Calculated properties

Ba₃LaLu₂ScO₉ (R3) was studied in Boltzmann equation in the hybrid HSE06, where its fraction of the lattice thermal conductivity due to wave-like tunneling at 300 K with the HSE06 hybrid functional equals 23 %, its mode-averaged phonon linewidth normalized by frequency at 300 K with the HSE06 hybrid functional equals 4.4 % and its average κL at 300 K (HSE06, BTE) equals 1.85 W/(m K).
Sn₁₉Ge₄ (I4̄3m) was studied in HSE06, where its calculated energy gap equals 0.67 eV.
LiTl₂CrF₆ (P3̄m1) was studied in r2SCAN, where its E_form equals -2.71 eV per atom.
Within r2SCAN, PaC (P6₃/mmc) is found to have an E_form of -0.52 eV per atom.